formula & case & theory & signed vertical distance of Pd above the clean slab's top atoms [angstrom] & distance of Pd from the ideal lattice position [angstrom] & minimum Pd–Si interatomic distance [angstrom] & minimum Pd–Ni interatomic distance [angstrom] & QTAIM charge of Pd [e] & Δr$_{max}$ (host atoms) [angstrom] \\
\hline
NiSi(010) slab with one Pd atom substituted at the Si site 5.0 Å below its Ni/Si-terminated surface & shortest axis b, longest axis c & rev-vdW-DF2 & -4.88 & 0.15 & 2.48 & 2.49 & -0.39 & 0.34 \\